Computed values

Within DFT (r2SCAN), Ti$_4$GeSe$_8$ [R-3m] is found to have a states at the Fermi level per eV per atom of its element (Ti 3d) of 1.29, a states at the Fermi level per eV per atom of its element (Ge 4s) of 0.016, a states at the Fermi level per eV per atom of its element (Ge 4p) of 0.11 and a states at the Fermi level per eV per atom of its element (Se 4p) of 0.085.

CsTl$_2$PuBr$_6$ [P2$_1$/c] was studied in r2SCAN+U, where its other spins edge below the valence band top equals 0.58 eV and its other spins edge above the conduction band bottom equals 1.61 eV.

KAuHfTe$_3$ [P2$_1$/m] was studied in r2SCAN+rVV10, where its quadrupole coupling size (Hf) equals 905 MHz and its highest NQR line (Hf) equals 194 MHz.

Ir-193 Moessbauer spectrometry of Mg$_4$IrPdGe$_2$ [P-6m2] was studied in DFT (r2SCAN), where its isomer shift against Ir metal (Ir) equals 0.24 mm/s.

Within r2SCAN+rVV10, β-cuprous aluminum tetrachloride is found to have an electron mass (along c) of 0.40 m_e, an electron mass (along a) of 0.42 m_e and an electron mass (along b) of 0.44 m_e.

HfTa$_4$Mo$_5$ [P4/mmm] was studied in DFT (r2SCAN), where its unscreened plasma energy of free electrons equals 6.90 eV, its least unscreened plasma energy over polarisations equals 5.84 eV, its lowest plasmon equals 14.77 eV, its plasmonic quality −ε1/ε2 at 633 nm equals 0.20, its sunlight absorbed by an opaque piece equals 33 % and its daylight through a 10 nm film equals 28 %.

Within r2SCAN+rVV10, C4H10N8O8 [P21/c] is found to have a hole mass (at 7° from c) of 2.9 m_e, a hole mass (at 7° from the normal to the bc plane) of 4.1 m_e and a hole mass (along b) of 8.2 m_e.

Within r2SCAN+rVV10, RbLuMnS3 [Cmcm] is found to have a mean Bader charge (Rb) of 0.83 e, a mean Bader charge (Lu) of 1.97 e, a mean Bader charge (Mn) of 1.11 e and a mean Bader charge (S) of -1.30 e.

Within DFT (r2SCAN), Zn$_3$In$_2$O$_6$ [P1] is found to have a shear modulus of 45.6 GPa, a Young's modulus of 124 GPa, a Poisson ratio of 0.36, a density of 6.26 g/cm³, a hydrostatic bulk modulus of 144 GPa and a universal anisotropy index of 0.14.

Within r2SCAN+rVV10, Sr$_2$PdAs$_3$ [Fmmm] is found to have a unscreened plasma energy of free electrons of 3.05 eV, a least unscreened plasma energy over polarisations of 1.49 eV, a lowest plasmon of 13.18 eV, a sunlight absorbed by an opaque piece of 59 %, a daylight through a 10 nm film of 30 % and a width of hyperbolic range of 0.07 eV.

MgZr$_3$Pd$_{12}$ [P4/mmm] was studied in DFT (r2SCAN), where its bulk modulus equals 171 GPa.

SrSnV$_2$O$_8$ [C2/c] was studied in DFT (r2SCAN), where its field gradient Vzz (Sr) equals -6.25 ×10²¹ V/m², its field gradient's asymmetry (Sr) equals 0.32, its quadrupole coupling size (Sr) equals 46.1 MHz, its highest NQR line (Sr) equals 7.62 MHz, its field gradient Vzz (Sn) equals 3.30 ×10²¹ V/m² and its field gradient's asymmetry (Sn) equals 0.64.